formula & space group & case & functional & remark & specific surface energy [J m⁻²] \\
\hline
Ca2MgCu4 & I4/mcm & (101) surface, 15.0 Å film & mBEEF & doubtful: it includes the strain energy of another functional's geometry & 0.81 \\
Hf2TiRh3 & P4/mmm & (101) surface, 8.8 Å film & optB88-vdW & doubtful: it includes the strain energy of another functional's geometry & 2.29 \\
intermetallic Ag$_{2}$Sn & I4/mmm, #139 & (100) facet, slab thickness = 9.1 Å & vdW-DF-cx & doubtful: it includes the strain energy of another functional's geometry & 0.91 \\
Mg2SeTe & P3m1 & (11-20) surface, 13.2 Å film & HSE06 & - & 0.33 \\
intermetallic Sc$_{3}$PdGa$_{2}$ & P4/mmm, #123 & (101) facet, slab thickness = 12.6 Å & r²SCAN+SOC & - & 1.59 \\
magnesium palladium arsenide (MgPd$_{2}$As) & Pnma, #62 & (001) facet, slab thickness = 5.6 Å & HSE06 & doubtful: it includes the strain energy of another functional's geometry & 1.05 \\
intermetallic CaNi$_{4}$Sn$_{6}$ & I-42m, #121 & (100) facet, slab thickness = 10.1 Å & LDA & doubtful: it includes the strain energy of another functional's geometry & 1.06 \\
intermetallic YNi$_{2}$Cu & R-3m, #166 & (11-20) facet, slab thickness = 6.1 Å & PBEsol & - & 1.80 \\
intermetallic TiRu$_{2}$Al & P4/mmm, #123 & (110) facet, slab thickness = 6.4 Å & r2SCAN & - & 2.63 \\
intermetallic YbZnSn & P6$_{3}$mc, #186 & (10-10) facet, slab thickness = 11.9 Å & r²SCAN+SOC & doubtful: it includes the strain energy of another functional's geometry & 1.23 \\
LaInAl & P-6m2 & (11-20) surface, 11.9 Å film & PBEsol & - & 1.12 \\
gold tin antimonide (AuSn$_{5}$Sb$_{4}$) & I4/mmm, #139 & (100) facet, slab thickness = 8.5 Å & r²SCAN+SOC & doubtful: it includes the strain energy of another functional's geometry & 0.32 \\